At the hybrid DFT (HSE06) level, a monoclinic Zr6C5(110) slab (C2/m, #12) (thickness t = 4.7 Å) shows a work function of 2.72 eV.